Simulation summary

According to r2SCAN0, CsICl2 [R-3m] has an energy of mixing from CsCl3 and CsI3 in the R-3m structure of -199.1 meV/atom.
At the TM level, ClCsI₂ [No. 166] shows an energy of mixing from CsCl3 and CsI3 in the R-3m structure of 124.5 meV/atom.